DFT results

Formula; Symmetry; Case; Theory; Work function φ [eV]
rhombohedral Sn4SbTe2; R-3m; (0001) slab; r²SCAN; 5.19
orthorhombic Er-Cu-Al compound Er6Cu2Al; Immm; (111) slab; r²SCAN; 3.42
hexagonal rhenium boride (Re3B4); P63/mmc; (0001) slab; r²SCAN; 4.42
rhombohedral Cs-Pt-Ga compound CsPtGa2; R-3m; (0001) slab; r²SCAN; 1.57
orthorhombic La-Ni-Zn compound LaNi2Zn3; Pnma; (101) slab, no spin; r²SCAN; 3.23
orthorhombic Ta-Ru-Hg compound Ta11Ru6Hg2; Cmmm; (010) slab; r²SCAN; 3.86
Sc5O4N2; Cmcm; (130) surface; r²SCAN; 1.75
trigonal scandium tantalum nitride (ScTa3N4); P-3m1; (01-11) slab; r²SCAN; 3.53